Task: estimate the r²SCAN result for the neutral antimony vacancy (V(Sb)) in rhombohedral GeSb2Te4 (R-3m) (28-atom cell).
Answer: mean outward shift of the defect site's first shell of neighbours -0.152 Å and largest shift of a host atom 0.273 Å

Task: estimate the r²SCAN result for neutral platinum on the molybdenum site (Pt(Mo)) in tetragonal Pt3Mo (P4/mmm) (36-atom cell).
Answer: mean outward shift of the defect site's first shell of neighbours 0.029 Å and largest shift of a host atom 0.054 Å

Task: estimate the r²SCAN result for neutral copper on the aluminum site (Cu(Al)) in tetragonal AlCu7Y2 (P-4m2) (40-atom cell).
Answer: mean outward shift of the defect site's first shell of neighbours -0.021 Å and largest shift of a host atom 0.030 Å

Task: estimate the r²SCAN result for the neutral nickel vacancy (V(Ni)) (next to 3 Mo, 2 Ni and 5 Si) in orthorhombic Ni2MoSi3 (Pmc2_1) (24-atom cell).
Answer: mean outward shift of the defect site's first shell of neighbours -0.044 Å and largest shift of a host atom 0.173 Å

Q: What does r²SCAN give for a neutral P vacancy (site 3 of 3) in Ca2Cu6P5 (I4/mmm) (26-atom cell)?
A: The mean outward shift of the defect site's first shell of neighbours is -0.004 Å and the largest shift of a host atom is 0.130 Å.

Q: What does r²SCAN give for the neutral barium vacancy (V(Ba)) (next to 4 Ba and 4 Sr) in orthorhombic SrBa3 (Cmcm) (32-atom cell)?
A: The mean outward shift of the defect site's first shell of neighbours is -0.194 Å and the largest shift of a host atom is 0.240 Å.

Q: What does PBEsol give for the neutral rubidium vacancy (V(Rb)) in cubic U2RbKO6 (Fm-3m) (40-atom cell)?
A: The mean outward shift of the defect site's first shell of neighbours is 0.053 Å and the largest shift of a host atom is 0.053 Å.

Task: estimate the r²SCAN result for the neutral tellurium vacancy (V(Te)) (site 4 of 5) in monoclinic Ge6STe5 (Pm) (24-atom cell).
Answer: mean outward shift of the defect site's first shell of neighbours -0.185 Å and largest shift of a host atom 1.130 Å

Q: What does r²SCAN give for the neutral titanium vacancy (V(Ti)) (15-fold site) in hexagonal Ga3Nb3Ti7Sb3 (P-62m) (32-atom cell)?
A: The mean outward shift of the defect site's first shell of neighbours is 0.017 Å and the largest shift of a host atom is 0.328 Å.

Task: estimate the r²SCAN result for neutral titanium on the zirconium site (Ti(Zr)) in trigonal SnTiZr (P31m) (27-atom cell).
Answer: mean outward shift of the defect site's first shell of neighbours -0.023 Å and largest shift of a host atom 0.061 Å

Task: estimate the r²SCAN result for the neutral zirconium vacancy (V(Zr)) in tetragonal AlInZr2 (P4/mmm) (32-atom cell).
Answer: mean outward shift of the defect site's first shell of neighbours -0.044 Å and largest shift of a host atom 0.129 Å

Q: What does r²SCAN give for the neutral aluminum vacancy (Vac(Al)) (site 2 of 2) in orthorhombic Al2Cu5V (Pmmm) (32-atom cell)?
A: The mean outward shift of the defect site's first shell of neighbours is -0.214 Å and the largest shift of a host atom is 0.234 Å.

Q: What does r²SCAN give for the neutral scandium vacancy (V(Sc)) in hexagonal Rh3ScB2 (P6/mmm) (36-atom cell)?
A: The mean outward shift of the defect site's first shell of neighbours is -0.012 Å and the largest shift of a host atom is 0.297 Å.

Q: What does r²SCAN give for neutral tellurium on the rhodium site (Te(Rh)) (4-fold site) in trigonal Rh2Te (P31m) (27-atom cell)?
A: The mean outward shift of the defect site's first shell of neighbours is 0.454 Å and the largest shift of a host atom is 1.828 Å.

Q: What does PBEsol give for neutral indium on the phosphorus site (In(P)) (site 1 of 3) in monoclinic In6NP3As2 (Pm) (24-atom cell)?
A: The mean outward shift of the defect site's first shell of neighbours is 0.209 Å and the largest shift of a host atom is 0.311 Å.

Task: estimate the r²SCAN result for a neutral Si-on-Fe antisite (site 1 of 4) in Fe15Si (Pm-3m) (32-atom cell).
Answer: mean outward shift of the defect site's first shell of neighbours 0.006 Å and largest shift of a host atom 0.032 Å

Q: What does HSE06 give for the neutral oxygen vacancy (V(O)) (site 3 of 3) in monoclinic MoLa2O6 (P2_1/c) (36-atom cell) (remark: doubtful: a label or description may not fit the structure that was computed)?
A: The mean outward shift of the defect site's first shell of neighbours is 0.112 Å and the largest shift of a host atom is 2.643 Å.

Q: What does r²SCAN give for a neutral Rh vacancy in RuRhGa2 (P4/mmm) (32-atom cell)?
A: The mean outward shift of the defect site's first shell of neighbours is -0.053 Å and the largest shift of a host atom is 0.053 Å.

Q: What does r²SCAN give for a neutral Cu vacancy in ScCoCuSn (F-43m) (32-atom cell)?
A: The mean outward shift of the defect site's first shell of neighbours is -0.099 Å and the largest shift of a host atom is 0.163 Å.

Task: estimate the r²SCAN result for the neutral vanadium vacancy (Vac(V)) in CrVO4-type PVO4 (Cmcm) (36-atom cell) (remark: not the ground state).
Answer: mean outward shift of the defect site's first shell of neighbours 0.273 Å and largest shift of a host atom 0.444 Å

Task: estimate the r²SCAN result for the neutral zinc vacancy (V(Zn)) (site 5 of 5) in trigonal Zn5CdSSe5 (P3m1) (36-atom cell).
Answer: mean outward shift of the defect site's first shell of neighbours -0.076 Å and largest shift of a host atom 0.153 Å

Task: estimate the r²SCAN result for the neutral selenium vacancy (V(Se)) in trigonal La3PSe2 (P-3m1) (24-atom cell).
Answer: mean outward shift of the defect site's first shell of neighbours 0.010 Å and largest shift of a host atom 0.033 Å

Task: estimate the r²SCAN result for neutral niobium on the molybdenum site (Nb(Mo)) (site 1 of 6) in orthorhombic Mo14NbTi (Cmmm) (32-atom cell).
Answer: mean outward shift of the defect site's first shell of neighbours 0.018 Å and largest shift of a host atom 0.020 Å

Task: estimate the r²SCAN result for the neutral vanadium vacancy (Vac(V)) (14-fold site) in tetragonal CrW3V4 (P4/mmm) (32-atom cell).
Answer: mean outward shift of the defect site's first shell of neighbours -0.026 Å and largest shift of a host atom 0.065 Å